First-principles data

1. Ti53HoC27N27 (P1, #1): r2SCAN meta-GGA formation energy -1.5 eV per atom
2. Pd13B2 (palladium boride) (P-1, #2), (01-1) facet: RPBE γ_surf 1.2 J m-2